First-principles data

Sr7CdAl12O24Se2 (R3m) / HSE06 / formation energy: -3.01 eV per atom
Bi3InTe4 (R-3m) / vdW-DF3-opt2 / formation energy: -0.20 eV per atom